Simulation summary

the reaction CH3NCH2* → CH2NCH2* + H* on Mo/N-terminated β-Mo2N(001) | harmonic transition-state theory on RPBE//rev-vdW-DF2 (remark: the program warned about an electronic state) | log10(k_rev/s⁻¹) at 300 °C, per site at unit coverages 6.3
breakdown of Ir(CH2CHCH2)(CO)3 already adsorbed on iridium (111) into Ir(CH2CHCH2)(CO)2* and CO* | harmonic transition-state theory on RPBE//rev-vdW-DF2 (remark: it probably has a faster way to split) | log10(k_rev/s⁻¹) at 300 °C, per site at unit coverages 2.8 | log10 of the reactive sticking probability at 300 °C 0.0
surface decomposition of SiH2Br* to SiHBr* + H* on the Si termination of TaSi2(10-12) | harmonic transition-state theory on rev-vdW-DF2 (remark: this method missed its lab check on barriers; the surface itself rearranges; further bonds break past the saddle) | log10(k_rev/s⁻¹) at 300 °C, per site at unit coverages 9.8
SiH_ads → H_ads + Si_ads on tetragonal-phase MoSi2(112), Si-terminated | harmonic transition-state theory on rev-vdW-DF2 (remark: this method missed its lab check on barriers; the saddle is mainly another motion than the bond's breaking) | log10(k_rev/s⁻¹) at 300 °C, per site at unit coverages 5.8
reaction Al(C2H5)2* + TiCpCl3* → Al(C2H5)2Cl* + TiCpCl2* on Al-terminated Al3Ti(110) | harmonic transition-state theory on optB88-vdW//rev-vdW-DF2 (remark: the same calculation in rev-vdW-DF2 missed its lab check on barriers) | log10(k_rev/s⁻¹) at 300 °C, per site at unit coverages 5.8
reaction SiH2I2* → SiH2I* + I* on Si-terminated PtSi(011) (axes b < a < c) precovered with 3.8 CH2CHCH2 per nm², in-plane cell area 1.58 nm² | harmonic transition-state theory on RPBE//rev-vdW-DF2 (remark: the barrier may be too high, as the path starts above the reactants' lowest state) | log10(k_rev/s⁻¹) at 300 °C, per site at unit coverages -3.2 | log10 of the reactive uptake coefficient at 300 °C, excluding site blocking by the layer -19.5
the reaction Ta(NH2)Br4* → TaBr4* + NH2* on N-terminated ε-TaN(10-11) | harmonic transition-state theory on optB88-vdW//rev-vdW-DF2 (remark: the same calculation in rev-vdW-DF2 missed its lab check on barriers; only an estimate, as no saddle converged; a reactant or product has no intact minimum) | log10(k_rev/s⁻¹) at 300 °C, per site at unit coverages -2.8
reaction RuH2(PF3)4* → RuH(PF3)4* + H* on Ru/Si-terminated CsCl-type RuSi(110) | harmonic transition-state theory on RPBE//rev-vdW-DF2 | log10(k_rev/s⁻¹) at 300 °C, per site at unit coverages 9.4 | log10 of the reactive sticking probability at 300 °C -17.8